SnReS4 [P3m1], at 0.5 GPa by vdW-DF2 → magnetization M 0.14 μB per atom